Simulation summary

## the reaction Rh(EtCp)(chd)* → Rh(EtCp)* + chd* on Rh(211), chd: 1,3-cyclohexadiene
rev-vdW-DF2 results
remark: this method missed its lab check; DFT didn't follow the whole path
activation barrier relative to the adsorbed reactant: 0.13 eV
apparent activation barrier, referenced to the gas-phase reactant: -3.49 eV

## reaction Ru(C2H4)Cp(CO)2* → RuCp(CO)2* + C2H4* on Ru(10-11)
rev-vdW-DF2 results
remark: this method missed its lab check; a ligand is bound by another atom than usual; DFT didn't follow the whole path
activation barrier relative to the adsorbed reactant: 0.59 eV

## the reaction CHCHCHCHCHCH* → CHCHCHCH* + C2H2* on Mo(110)
optB88-vdW//rev-vdW-DF2 results
remark: the same calculation in rev-vdW-DF2 missed its lab check
activation barrier relative to the adsorbed reactant: 0.49 eV

## the reaction Ti(CH3NCH2)(N(CH3)2)3* → Ti(N(CH3)2)3* + CH3NCH2* on Si-terminated C54-TiSi2(111)
r²SCAN+rVV10//rev-vdW-DF2 results
remark: the same calculation in rev-vdW-DF2 missed its lab check; the surface itself rearranges
activation barrier relative to the adsorbed reactant: 1.05 eV

## the reaction CH3NCH2O* → CH3NCHO* + H* on Cu(111)
RPBE//rev-vdW-DF2 results
activation barrier relative to the adsorbed reactant: 0.69 eV

## reaction Rh(CH3CH(CH2)CH3)F* → RhF* + CH3CH(CH2)CH3* on Al/Rh-terminated RhAl(110)
optB88-vdW//rev-vdW-DF2 results
remark: the same calculation in rev-vdW-DF2 missed its lab check; further bonds break past the saddle
activation barrier relative to the adsorbed reactant: 0.76 eV

## the reaction CH3CH2CH2CH3* → CH3CH2CH2CH2* + H* on Ir(211)
r²SCAN+rVV10//rev-vdW-DF2 results
remark: the same calculation in rev-vdW-DF2 missed its lab check
activation barrier relative to the adsorbed reactant: 0.23 eV
apparent activation barrier, referenced to the gas-phase reactant: -0.62 eV

## surface reaction Ni(CH2CHCH2)(CH2CHCH)_ads → Ni(CH2CHCH2)_ads + CH2CHCH_ads at the Al/Ni-terminated (110) surface of NiAl
optB88-vdW//rev-vdW-DF2 results
remark: the same calculation in rev-vdW-DF2 missed its lab check; the saddle has no imaginary mode on a rigid slab
activation barrier relative to the adsorbed reactant: 0.53 eV

## SiF2CH3* ⟶ SiFCH3* + F* at the Si-terminated (011) facet of PtSi (lattice constants b < a < c)
rev-vdW-DF2 results
remark: this method missed its lab check
activation barrier relative to the adsorbed reactant: 0.59 eV

## the reaction Ni(PF3)* → Ni* + PF3* on Ni-terminated δ-Ni2Si(100) (axes b < a < c)
r²SCAN+rVV10//rev-vdW-DF2 results
remark: the same calculation in rev-vdW-DF2 missed its lab check
activation barrier relative to the adsorbed reactant: 0.66 eV

## splitting of surface-bound Mo(NH)(PF3)2 into surface-bound MoN(PF3)2 and one hydrogen adatom on the (001) face of beta-Mo2N terminated by molybdenum and nitrogen
RPBE//rev-vdW-DF2 results
activation barrier relative to the adsorbed reactant: 1.12 eV

## the reaction Al(CH3)Cl2* → AlCl2* + CH3* on Al-terminated RuAl(100)
RPBE//rev-vdW-DF2 results
activation barrier relative to the adsorbed reactant: 0.88 eV
apparent activation barrier, referenced to the gas-phase reactant: -0.47 eV

## bond scission in adsorbed Si2Cl6 to give 2 SiCl3* on the Co/Si-terminated surface of CoSi(100)
optB88-vdW//rev-vdW-DF2 results
remark: the same calculation in rev-vdW-DF2 missed its lab check
activation barrier relative to the adsorbed reactant: 0.30 eV
apparent activation barrier, referenced to the gas-phase reactant: -1.47 eV

## reaction Ru(CH3C(CH)C(CH2)CH3)(CO)3* → Ru(CO)3* + CH3C(CH)C(CH2)CH3* on Ru/Si-terminated CsCl-type RuSi(110)
r²SCAN+rVV10//rev-vdW-DF2 results
remark: the same calculation in rev-vdW-DF2 missed its lab check; the barrier may be too low, as DFT didn't follow the whole path
activation barrier relative to the adsorbed reactant: 0.51 eV

## surface decomposition of SiClF2* to SiF2* + Cl* on the Si termination of tetragonal-phase MoSi2(112)
RPBE//rev-vdW-DF2 results
remark: the saddle has no imaginary mode on a rigid slab
activation barrier relative to the adsorbed reactant: 0.48 eV

## reaction Al(CH3CH(CH2)CH3)(CH3CH(CH3)O)* → Al(CH3CH(CH3)O)* + CH3CH(CH2)CH3* on Al-terminated Al3Ti(110)
optB88-vdW//rev-vdW-DF2 results
remark: the same calculation in rev-vdW-DF2 missed its lab check
activation barrier relative to the adsorbed reactant: 1.03 eV